Task: estimate the RPBE//r2SCAN+rVV10 result for the reaction O-GeH3* + NH3 → O-GeH2(NH2)* + H2 (co-reactant's ligand exchange; following O-H* + Ge2H6 → O-GeH3* + GeH4; the grafted Ge is bonded to one O of the surface; GeH3 = germyl) on (101) surface of α-cristobalite SiO2 with 4.9 Q³ silanols per nm² (1.63 nm² surface cell) (remark: r2SCAN+rVV10 missed its lab check on barriers).
Answer: E_a (from the adsorbed state) 2.02 eV, saddle-point energy relative to the reactant asymptote 1.68 eV and ΔE‡_rev (adsorbed products → TS) 1.77 eV